Compound; Symmetry; System; Functional; Result
diamond cubic Si; -; boron–indium defect pair (B(Si)–In(Si)), charge -1, spin 1/2, about C3v symmetry, nucleus: Si with 3 Si at 2.32 to 2.35 Å and 1 In at 2.56 Å, 4.19 Å from the atom with the most spin, mean of 3 alike; HSE06 hybrid DFT; "net spin within the atom's Voronoi cell 0.023 electrons; net p-electron spin within the atom's projector augmented-wave sphere 0.009 electrons; d-orbital spin population in the atom's PAW sphere 0.001 electrons"
α-quartz O₂Si; P3₂21, trigonal; tin–oxygen defect pair (Sn(Si)–Oᵢ), charge +1, spin 1/2, about C1 symmetry, nucleus: Si with 4 O at 1.58 to 1.74 Å, 2.32 Å from the atom with the most spin; DD-PBE0 on HSE06 geometries; net spin within the atom's Voronoi cell -0.001 electrons